Simulation summary

HSE06 predicts that the La-Ta pair (LaHf–TaHf) in monoclinic hafnium oxide (P2_1/c) (charge +1, spin 1/2, about C1 symmetry, nucleus: Hf with 7 O at 2.03 to 2.28 Å, 3.89 Å from the atom with the most spin) (remark: the isotropic part lacks core polarization) has an isotropic hyperfine coupling constant of ¹⁷⁷Hf of 2.64 MHz and a dipolar ¹⁷⁷Hf hyperfine coupling constant T (A∥ = a_iso + 2T) of 2.87 MHz. PBEsol on HSE06 geometries predicts that the B-N pair (BSi–NO) in hafnon (hafnium silicate) (charge -1, spin 1/2, about Cs symmetry, nucleus: Hf with 7 O at 2.11 to 2.36 Å and 1 N at 2.24 Å, 2.24 Å from the atom with the most spin) (remark: the isotropic part lacks core polarization) has an isotropic hyperfine coupling constant of ¹⁷⁷Hf of -18.7 MHz and a dipolar ¹⁷⁷Hf hyperfine coupling constant T (A∥ = a_iso + 2T) of -0.47 MHz. HSE06 gives Mg on Hf's site next to Ti on Hf's site in HfZrO4 (Pc) (polar orthorhombic phase, Hf and Zr in alternate (001) planes, charge -1, spin 1/2, about C1 symmetry, nucleus: Hf with 7 O at 2.02 to 2.28 Å, 2.28 Å from the atom with the most spin) (remark: this charge is never the stable one; the isotropic part lacks core polarization) an isotropic hyperfine coupling constant of ¹⁷⁷Hf of -14.7 MHz and a dipolar ¹⁷⁷Hf hyperfine coupling constant T (A∥ = a_iso + 2T) of -0.76 MHz.